| Formula | Space group | Theory | Remark | Largest spin moment on one atom [μB] |
|---|---|---|---|---|
| Rb2V2Br5Cl | Amm2 | HISS | not the ground state | 2.665 |